First-principles data

An ordered monolayer of the carboxylic acid C19H38O2 (R-COOH → RCOO* + H*, R = octadecyl, H* on a surface anion) on bare (10-10) surface of GaN (2.43 molecules per nm², 2 per cell) was studied in BEEF-vdW on rev-vdW-DF2 geometries (remark: not checked against measurements), where its energy change per molecule on reaction of the gas with the uncoated surface (negative if energy is released) equals -4.28 eV.
Within r2SCAN+rVV10 on rescaled rev-vdW-DF2 geometries, subsurface interstitial P under the Al-terminated Al3Ti(110) surface (1.4 P atoms/nm², most stable site up to 2.15 Å deep) (remark: the same calculation in rev-vdW-DF2 missed its lab check on pure metals; a host atom moved far off its site; metastable, as a structure with a displaced host atom lies over 1 eV lower) is found to have an E_abs = E(host + P) − E(host) − [E(PH3, gas) − 3/2 E(H2, gas)] of 0.87 eV and a ΔE vs. P(ads) of 1.79 eV.